Simulation summary

* Sr3P4 (space group Fdd2): r²SCAN calculated density 3.52 g/cm³, E_hull (compound itself excluded from the hull) -17 meV per atom, E_coh 3.86 eV atom⁻¹